Simulation summary

Task: estimate the scalar-relativistic r2SCAN result for an isolated Zn⁰–Ba⁰ atom pair (sign convention: + for a positive Ba end, state: lowest found).
Answer: net electric dipole at a pair distance of 0.3 Å 0.71 D, net electric dipole at a pair distance of 0.35 Å 0.68 D, net electric dipole at a pair distance of 0.4 Å 0.40 D, net electric dipole at a pair distance of 0.45 Å -0.07 D, net electric dipole at a pair distance of 0.5 Å -1.20 D and net electric dipole at a pair distance of 0.6 Å 2.52 D

Task: estimate the r2SCAN+rVV10 result for the reaction Al-O + NH3 → Al-NH2 + H-O of one molecule with one Al-O bond in HfAl2O5 (amorphous) (transition structure for attack on a 1.8 Å bond picked for a low-energy TS, target Al 4-fold coordinated by O, leaving O 3-fold by Al at 120° and 131° to the bond) (remark: a learned potential made the glass; other bonds change too).
Answer: imaginary frequency ν‡ with the rest of the glass network frozen 791 cm⁻¹, interatomic distance from the attacked Al center to the leaving-group O 3.11 angstrom, internuclear distance r between the attacked aluminum and the nitrogen of the attacking molecule 2.54 angstrom, N(molecule)–H(transferred) distance 1.32 angstrom and O(leaving)–H(transferred) distance 1.21 angstrom

Task: estimate the r2SCAN+rVV10 result for HBr/a-HfO2 (6.7 F nm⁻²) (adsorbed without dissociation, 0.84/nm²) (remark: not checked against measurements; one small patch, and a learned potential made the glass; the surface is metastable, as it has a lower form; at best metastable, as a reacted form is lower in r2SCAN+rVV10; a bond of the surface opens).
Answer: adsorption energy, defined as E(adsorbate/surface) − E(surface) − E(free adsorbate) -0.65 eV

Q: What does LAK on r2SCAN geometries give for an In atom (bonded to 6 O; 3.72 Å from the defect) at interstitial H (charge +1; as a hydroxyl; nearest metals Ga at 2.5 Å, Ga at 2.5 Å, Ga at 2.7 Å, Ga at 2.7 Å and Ga at 2.8 Å) in a-In–Ga–Zn–O with cation ratio In:Ga:Zn = 1:4:1 (remark: such values missed their lab check, which had only other elements; a learned potential made the glass)?
A: The ¹¹⁵In quadrupole coupling C_Q (eQV_zz/h) is -243 MHz.

Task: estimate the HSE06 on r2SCAN geometries result for an O atom (neighbours Ga at 1.86 Å (which has 4 O), Ga at 1.89 Å (3 O), Ga at 1.91 Å (5 O); 3.21 Å from the defect) at an O vacancy (charge +1; the missing O was bonded to 3 Ga; nearest metals Ga at 1.6 Å, Ga at 1.7 Å, Ga at 2.6 Å, Ga at 3.3 Å and Ga at 3.4 Å) in amorphous Ga-Zn-O with Ga:Zn = 5:1 (remark: a learned potential made the glass; the structure isn't a minimum in HSE06; this form is never the stable one in HSE06).
Answer: integrated s spin density within the atom's PAW sphere 0.002 electrons and p-projected spin density integrated over the atomic PAW sphere 0.043 electrons

Q: What does DFT-r2SCAN give for slip by 1/6[11-2] on the (111) plane in indium monoarsenide (space group F-43m, No. 216) (glide set, n = 10×10²⁰ cm⁻³)?
A: The slip vector magnitude is 2.494 angstrom.

Task: estimate the RPBE ΔSCF on r2SCAN+rVV10 geometries result for a surface Rh atom (bonded to H and 9 Rh; level with the adsorbate-free surface's top heavy atom; one of 3 alike) beside the adsorbed product of the step OH* → O* + H* (earlier: OH is adsorbed alone) on clean Rh(111) (at a coverage of 1.01/nm²) (remark: the product may have lower forms).
Answer: Rh 3d5/2 XPS peak position on a Fermi-referenced binding-energy scale calibrated with one measured line 306.81 eV and EB(Rh 3d5/2) − EB(substrate Rh 3d5/2) -0.41 eV

Q: What does rev-vdW-DF2//r2SCAN+rVV10 give for the reaction [C4H6O2]H* + RuO4 → [C4H6O2]ORuO2(OH)* at a full inhibitor layer of butanoic acid (bound by nPrCOOH + OH* → C4H7O2* + H2O; 3.4 per nm²), less one molecule per cell, on amorphous SiO2 film surface with an areal OH density of 4.1/nm² (surface cell area 1.45 nm²) (remark: not checked against measurements; one patch of a glass that a learned potential made; the slab has a lower form)?
A: The apparent barrier (transition state vs. separated reactants) is 0.71 eV, the activation barrier relative to the adsorbed state is 1.09 eV and the ΔE_rxn (separated reactants → adsorbed products) is -0.66 eV.